DFT results

We ran ωB97M-V//ωB97X-D3(BJ) on the gas-phase dissociation GeEtCl3⁻ → GeCl3⁻ + C2H5 (remark: not checked against measurements) and found that its energy of dissociation at 0 K is 0.62 eV. We ran ωB97M-V//ωB97X-D3(BJ) on the gas-phase dissociation Ta(iPr)F4⁺ → Ta(iPr)F3 + F⁺ (remark: not checked against measurements) and found that its energy of dissociation at 0 K is 14.48 eV. We ran ωB97M-V//ωB97X-D3(BJ) on the gas-phase dissociation LaH(OMe)2⁺ (rearranged) → LaH(OMe)⁺ + OCH3 (remark: not checked against measurements) and found that its energy of dissociation at 0 K is 2.92 eV. We ran ωB97M-V//ωB97X-D3(BJ) on LaCl₃(AsH₃)⁻(g) → LaCl₂(AsH₃)⁻(g) + Cl(g) (remark: not checked against measurements; a ground state's spin is unsure) and found that its energy of dissociation at 0 K is 5.63 eV. When the gas-phase dissociation Ga(OMe)3⁻ → Ga(OMe)2⁻ + OCH3 is calculated with ωB97M-V//ωB97X-D3(BJ) (remark: not checked against measurements), the energy of dissociation at 0 K is 2.12 eV. We ran ωB97M-V//ωB97X-D3(BJ) on the gas-phase dissociation SiHMeCl2⁻ → SiMeCl2 + H⁻ (remark: not checked against measurements; the ion is at best metastable) and found that its energy of dissociation at 0 K is 3.19 eV. We ran ωB97M-V//ωB97X-D3(BJ) on the gas-phase dissociation AsH2(NHtBu)⁺ → AsH2⁺ + NHtBu (remark: not checked against measurements; the ion is at best metastable) and found that its energy of dissociation at 0 K is 3.89 eV. We ran ωB97M-V//ωB97X-D3(BJ) on the unimolecular decomposition of the free WH₂Cl₃ cation to Cl + WH₂Cl₂⁺ (remark: not checked against measurements) and found that its energy of dissociation at 0 K is 3.39 eV. We ran ωB97M-V//ωB97X-D3(BJ) on anion dissociation (MoOF₄⁻ → MoOF₃ + F⁻, gas phase) (remark: not checked against measurements) and found that its energy of dissociation at 0 K is 4.44 eV. When the gas-phase dissociation Ni(OH)(acac)⁻ → Ni(acac) + OH⁻ (acac: acetylacetonato) is calculated with ωB97M-V//ωB97X-D3(BJ) (remark: not checked against measurements), the energy of dissociation at 0 K is 2.97 eV. We ran ωB97M-V//ωB97X-D3(BJ) on the gas-phase dissociation HfCl4(NH3)⁻ → HfCl3(NH3) + Cl⁻ (remark: not checked against measurements) and found that its energy of dissociation at 0 K is 2.38 eV. When the gas-phase dissociation SiH2(nBu)⁺ → SiH(nBu) + H⁺ is calculated with ωB97M-V//ωB97X-D3(BJ) (remark: not checked against measurements), the energy of dissociation at 0 K is 9.65 eV. We ran ωB97M-V//ωB97X-D3(BJ) on the gas-phase dissociation Co(CO)2(NO)(CNMe)⁻ → Co(CO)2(CNMe) + NO⁻ (CNMe: methyl isocyanide) (remark: not checked against measurements; spin-contaminated) and found that its energy of dissociation at 0 K is 1.97 eV. When the removal of one neutral bromine atom from a free, rearranged CClBr₂I⁺ ion to leave CClBrI⁺ is calculated with ωB97M-V//ωB97X-D3(BJ) (remark: not checked against measurements; the ion is at best metastable), the energy of dissociation at 0 K is 0.38 eV. When the gas-phase dissociation MgH(NMe2)⁻ → Mg(NMe2) + H⁻ is calculated with ωB97M-V//ωB97X-D3(BJ) (remark: not checked against measurements), the energy of dissociation at 0 K is 2.47 eV. When H₂O elimination from gaseous TaCl₅(OH₂)⁺ yielding TaCl₅⁺ is calculated with ωB97M-V//ωB97X-D3(BJ) (remark: not checked against measurements), the energy of dissociation at 0 K is 1.22 eV. We ran ωB97M-V//ωB97X-D3(BJ) on anion dissociation (SiS₂⁻ → SiS + S⁻, gas phase) (remark: not checked against measurements) and found that its energy of dissociation at 0 K is 3.02 eV. When anion dissociation (InH(OH)₂⁻ → In(OH)₂ + H⁻, gas phase) is calculated with ωB97M-V//ωB97X-D3(BJ) (remark: not checked against measurements), the energy of dissociation at 0 K is 3.00 eV. We ran ωB97M-V//ωB97X-D3(BJ) on the unimolecular decomposition of the free MnOF₂ cation to O + MnF₂⁺ (remark: not checked against measurements; unsure, as CCSD(T) disagrees; spin-contaminated) and found that its energy of dissociation at 0 K is 2.04 eV. We ran ωB97M-V//ωB97X-D3(BJ) on the gas-phase dissociation MoCpH2⁺ (rearranged) → MoCpH⁺ + H (remark: not checked against measurements) and found that its energy of dissociation at 0 K is 2.50 eV. We ran ωB97M-V//ωB97X-D3(BJ) on the gas-phase dissociation Zr(NMe2)(OH)3⁺ → Zr(OH)3 + NMe2⁺ (remark: not checked against measurements; a ground state's spin is unsure; the ion is taken intact, though it has a lower isomer) and found that its energy of dissociation at 0 K is 5.14 eV. When the gas-phase dissociation Mo(SiMe3)F5⁺ (rearranged) → Mo(SiMe3)F4 + F⁺ is calculated with ωB97M-V//ωB97X-D3(BJ) (remark: not checked against measurements), the energy of dissociation at 0 K is 14.83 eV. When the gas-phase dissociation CrF4⁻ → CrF3 + F⁻ is calculated with ωB97M-V//ωB97X-D3(BJ) (remark: not checked against measurements), the energy of dissociation at 0 K is 3.83 eV. We ran ωB97M-V//ωB97X-D3(BJ) on anion dissociation (SiHCl⁻ → SiCl + H⁻, gas phase) (remark: not checked against measurements) and found that its energy of dissociation at 0 K is 3.42 eV.